CaAgGa3 in I-4m2 by PET-OMat-S (machine-learned potential) -> bulk modulus B 54 GPa
Ge1 In1 Pt5 in P4/mmm by DFT (PBEsol) -> bulk modulus B 218 GPa
As1 Au1 Sn1 in P3m1 by DFT (PBEsol) -> bulk modulus B 82 GPa
Ga1 Pt2 Sc1 in P4/mmm by HSE12 -> bulk modulus B 170 GPa
B2 Fe1 In1 O6 in R-3 by DFT (PBEsol) (remark: not the ground state) -> bulk modulus B 174 GPa
ordered In₀.₅Ga₀.₅AlO₃ in R-3 by PET-OMAD-S (machine-learned potential) -> bulk modulus B 169 GPa
GeSSe in I212121 by DFT (PBEsol) -> bulk modulus B 20 GPa
Ni1 Pd1 Sb1 in F-43m by DFT (PBEsol) -> bulk modulus B 145 GPa
As1 Ca4 I2 P1 in P2/m by r2SCAN meta-GGA -> bulk modulus B 35 GPa
Al1 Mg6 Pd2 in P-3m1 by PET-MAD-S 1.6 (machine-learned potential) -> bulk modulus B 63 GPa
Al2 Mn1 Si1 in P6₃/mmc by SevenNet-l3i5 (machine-learned potential) -> bulk modulus B 108 GPa
Al4 As1 Ga2 Sb5 in R3 by MACE-MPA-0 (machine-learned potential) -> bulk modulus B 53 GPa